{"compound": "TiMnGaC", "space_group": "P-6m2", "method": "DFT (r2SCAN)", "magnetic moment [μB per atom]": 0.40}
{"compound": "tetragonal ordered In0.5Al0.5Se", "space_group": "#122", "system": "pressurized to 2 GPa", "method": "DFT (PBEsol)", "harmonic mean of the directional hole effective masses [m_e]": 0.401}
{"compound": "Cu4Zr2Te5S", "space_group": "Cm", "system": "+3% biaxial strain in the (001) plane", "method": "DFT (r2SCAN)", "theoretical smallest valence-to-conduction band gap at the same k-point [eV]": 0.576}
{"compound": "orthorhombic Zn3PbS2Se2", "space_group": "#35", "method": "PBEsol+D3(BJ)", "remark": "doubtful: it relaxed to a cell whose proportions differ from the given one's by over 8%", "transverse sound velocity v_t of the polycrystalline aggregate [km s⁻¹]": 1.703, "Debye temperature from elastic constants [K]": 203.5}
{"compound": "LaPtAu2", "space_group": "C2/c", "system": "+1.6% uniaxial strain along [100]", "method": "DFT (r2SCAN)", "longest Pt–neighbour distance in the first coordination sphere [Å]": 3.164, "⟨ε_⊥⟩ [%]": -0.603}
{"compound": "orthorhombic CoTa15", "space_group": "#65", "method": "hybrid DFT (HSE06)", "density of states within about 0.4 eV of the Fermi energy [states/eV per atom]": 0.887}
{"compound": "tetragonal RuMnV6", "space_group": "#123", "method": "SevenNet-0 (machine-learned potential)", "volume [Å³ per atom]": 13.0}
{"compound": "monoclinic ZrHfSi4C6", "space_group": "#8", "system": "(001) biaxial strain, ε = -1%", "method": "TASK", "theoretical electronic band gap [eV]": 0.93}
{"compound": "CF2OS", "space_group": "P21/c", "method": "rVV10", "remark": "without LO-TO splitting", "top zone-centre optical mode [cm^-1]": 1769}
{"compound": "orthorhombic AgZrSb", "space_group": "#62", "method": "PET-OMat-S (machine-learned potential)", "formation energy [eV atom⁻¹]": -0.31}
{"compound": "monoclinic Pd3Fe5Cr2", "space_group": "#10", "method": "DFT (r2SCAN)", "density of states within about 0.2 eV of the Fermi energy [states/eV per atom]": 0.823, "spin polarization ratio near the Fermi energy [%]": -4.70, "largest local magnetic moment (spin contribution) [Bohr magnetons]": 3.140}
{"compound": "orthorhombic BaSi2", "system": "ε_biax = +1.5% in the (010) plane, all other strains zero", "method": "hybrid DFT (HSE06)", "theoretical electronic band gap [eV]": 1.45, "measured": "unstrained BaSi2 (Pnma): band gap 1.3 eV"}
{"compound": "rhombohedral AuCa2O2Cl", "space_group": "#166", "system": "(0001) biaxial strain, ε = +2%", "method": "MACE-MPA-0+D3(BJ) (machine-learned potential)", "volume [Å³ per atom]": 19.4}
{"compound": "tetragonal SnZn3Co4", "space_group": "#139", "method": "DFT-LDA", "density of states within about 0.2 eV of the Fermi energy [states/eV per atom]": 0.634, "Hill-averaged shear modulus G_H [GPa]": 87.78, "E_Hill [GPa]": 229.9, "C11 [GPa]": 351.2, "C12 [GPa]": 81.64, "C13 [GPa]": 168.6}
{"compound": "MnRe2O8", "space_group": "P-3m1", "system": "+1% biaxial strain in the (0001) plane", "method": "rVV10", "remark": "not the ground state", "volume [Å³ per atom]": 16.1}
{"compound": "Co3PdSe4S4", "space_group": "C2/m", "method": "rVV10", "lowest optical-branch frequency at the BZ center (negative for an imaginary mode) [cm^-1]": 93.14}